crystal, space group, method, ρλ figure of merit along the worst transport axis [×10⁻¹⁶ Ω m²]
Mg-Pt-In compound MgPt9In2, P4/mmm, r²SCAN, 15.9